Computed values

When ordered In0.5Ga0.5Sb (space group No. 156) is calculated with GGA-PBEsol, the cell parameter a is 4.454 Å and the c-axis lattice parameter is 7.351 Å.